We ran r²SCAN+D3(BJ) on Al4GaInSe6 in Cm and found that its energy of mixing from GaAl2Se3 and InAl2Se3 in the C2/m structure is 3.794 meV/atom.